First-principles data

Calculations on Te on Sb's site at the Sb core of the 30° Shockley partial in AlSb (F-43m) (Burgers vector 1/6⟨112⟩, line along ⟨110⟩, glide plane (111), core structure: glide set, with its core atoms paired along the line, one defect per 17.5 Å of line) with DFT-r2SCAN yield a distance from Te to its nearest atom (in the bulk, charge +1) of 2.77 Å and a Löwdin charge of Te (in the bulk, charge +1) of 0.12 e.